DFT results

hydroxylated m-HfO₂(001) at a bridging OH coverage of 7.6 nm⁻², surface Hf atom (bonded to 5 O, and to F of the adsorbate; 1.3 Å below the adsorbate-free surface's top heavy atom) beside reacted NF3 (split into NO (with O from the slab, on O) and 3 × F (on Hf)), coverage 0.95 per nm² by r2SCAN ΔSCF on r2SCAN+rVV10 geometries (remark: its lab check passed, but had no case like this; its calibration, in a metal, may not carry over; other products may be lower; less sure for a transition metal in a compound) → Hf 4f7/2 core-level binding energy (CLBE, from the surface's pre-adsorption vacuum level, aligned to one measured peak) 21.41 eV